compound	system	functional	remark	result
Sn-substituted ZrO2 with the tetragonal P42/nmc structure and an Sn cation fraction of 3.12%	no applied stress, one SQS realization with cell contents Zr31SnO64	DFT (LDA)	not checked against measurements	computed VBM–CBM gap (counting any defect levels) 4.05 eV
(110) 180° domain wall in tetragonal BaTiO3	both lattice directions normal to the polar axis strained by -2%	HSE06 on r2SCAN+rVV10 geometries	not checked against measurements	computed VBM–CBM gap (of a single domain, on the supercell's k-mesh) 3.44 eV; computed VBM–CBM gap (with the walls, on the supercell's k-mesh) 3.42 eV; valence-band offset relative to a single domain 0.01 eV; CBM relative to the single-domain CBM -0.01 eV
4-layer hexagonal (4H) form of PbSnO3	P31c, stress-free	HSE06 on r2SCAN+rVV10 geometries	not checked against measurements; the 4H hexagonal cell's phonons weren't tested	computed VBM–CBM gap 3.98 eV
(10-10) 180° domain wall in wurtzite BeO	zigzag domain wall with the IDB* atomic structure	r2SCAN+rVV10	not checked against measurements; small changes of the gap are unreliable	computed VBM–CBM gap (of a single domain, on the supercell's k-mesh) 8.54 eV; computed VBM–CBM gap (with the walls, on the supercell's k-mesh) 8.45 eV; valence-band offset relative to a single domain 0.07 eV; CBM relative to the single-domain CBM -0.03 eV
polar orthorhombic (Pca21) HfO2 with Y on 12.5% of the cation sites, Si on 6.25% of the cation sites and compensating vacancies on 3.12% of the O sites	stress-free, one quasi-random Hf26Y4Si2O62 cell	HSE06 on r2SCAN+rVV10 geometries	not checked against measurements; the polar phase is strongly distorted	computed VBM–CBM gap (counting any defect levels) 5.53 eV
polar orthorhombic (Pca21) ZrO2	(111) film at +2% biaxial strain	r2SCAN+rVV10	not checked against measurements	computed VBM–CBM gap 4.38 eV
tin-doped ZrO2, monoclinic P21/c polymorph, 25% cation-site doping	no applied stress, one SQS realization with cell contents Zr24Sn8O64	r2SCAN+rVV10	not checked against measurements	computed VBM–CBM gap (counting any defect levels) 3.95 eV
P42/nmc-phase ZrO2 with 3.12% O-site vacancies left uncompensated	Zr32O62 supercell in its lowest-energy orientation, clamped to the -2% biaxially strained (001) plane of the polar phase	HSE06 on r2SCAN+rVV10 geometries	not checked against measurements	computed VBM–CBM gap (counting any defect levels) 1.89 eV